First-principles data

tetragonal lithium manganese(III) oxide (LiMnO2) [I-42d, tetragonal], (101) surface by r²SCAN => surface energy 0.47 J m-2
orthorhombic ZrZnN2 [Pna2_1, orthorhombic], (120) surface by r²SCAN => surface energy 1.65 J m-2
orthorhombic V2NbC [Cmcm, orthorhombic], (010) surface by r²SCAN => surface energy 2.83 J m-2
cubic Ru3Fe [Pm-3m, cubic], (111) surface by r²SCAN => surface energy 2.36 J m-2
orthorhombic CuRhTa [Cmcm, orthorhombic], (110) surface by r²SCAN => surface energy 2.47 J m-2
orthorhombic CoZr3 [Cmcm, orthorhombic], (010) surface by r²SCAN => surface energy 1.49 J m-2
ZnAl2S4 [Fd-3m], (100) surface by r²SCAN => surface energy 0.65 J m-2
tetragonal ZnMgLi2P2 [P-4m2, tetragonal], (201) surface by r²SCAN => surface energy 0.71 J m-2
monoclinic CoBaO2 [C2, monoclinic], (001) surface by r²SCAN => surface energy 0.75 J m-2
tetragonal PtPdNi4 [P4/mmm, tetragonal], (001) surface by r²SCAN => surface energy 2.01 J m-2
rhombohedral MgK4P2 [R-3m, rhombohedral], (10-17) surface by r²SCAN => surface energy 0.28 J m-2
trigonal Ru2MnTiSi2 [P-3m1, trigonal], (0001) surface, nonmagnetic calculation by GGA-PBEsol => surface energy 2.55 J m-2
BaSr5O6 [C2/m], (131) surface by r²SCAN => surface energy 0.56 J m-2
tetragonal Mn4VH5 [I4/m, tetragonal], (110) surface by r²SCAN => surface energy 1.12 J m-2
CsK2LiGe3Si [Pnma], (011) surface by r²SCAN (remark: perhaps lowered by a distortion) => surface energy 0.33 J m-2
Heusler MnRh2Si, (331) surface by r²SCAN => surface energy 1.87 J m-2
tetragonal VNbSrNaO6 [I4_122, tetragonal], (102) surface by r²SCAN => surface energy 1.26 J m-2
trigonal Ga2PtPd3Sc2 [P3m1, trigonal], (0001) surface by r²SCAN => surface energy 1.31 J m-2
rhombohedral Mn3VNb2 [R-3m, rhombohedral], (21-31) surface by r²SCAN => surface energy 2.56 J m-2
monoclinic Cd2Se2O7 [Cm, monoclinic], (201) surface by r²SCAN (remark: may be polar) => surface energy 0.80 J m-2
K2PrCl5 [Pnma], (211) surface by r2SCAN+rVV10 => surface energy 0.36 J m-2
monoclinic iron monosilicide (FeSi) [P2_1/c, monoclinic], (100) surface by r²SCAN => surface energy 1.96 J m-2
cubic AgGe4As3 [P-43m, cubic], (100) surface by r²SCAN => surface energy 0.47 J m-2
monoclinic lithium iron(III) pyrophosphate (LiFeP2O7) [C2, monoclinic], (11-1) surface by r2SCAN+U (remark: may be polar) => surface energy 1.03 J m-2
TaMnAl [Cmcm], (131) surface by r²SCAN => surface energy 2.41 J m-2
rhombohedral ZrHfMg2O6 [R3, rhombohedral], (10-14) surface by r²SCAN => surface energy 1.19 J m-2
NaCuSn2F10·2H2O [P1], (100) surface by r²SCAN => surface energy 0.16 J m-2
rhombohedral CrNiO3 [R-3, rhombohedral], (0001) surface by r²SCAN => surface energy 1.15 J m-2
rhombohedral RhCaF6 [R-3, rhombohedral], (01-12) surface by r²SCAN => surface energy 0.30 J m-2
orthorhombic ordered Sn0.8Ge0.2 [Imma, orthorhombic], (015) surface by r²SCAN => surface energy 0.75 J m-2
tetragonal mercury telluride (HgTe) [P4_2/mnm, tetragonal], (100) surface by r2SCAN+rVV10 => surface energy 0.07 J m-2
trigonal GaIr4Mn [P-3m1, trigonal], (0001) surface by r²SCAN => surface energy 1.69 J m-2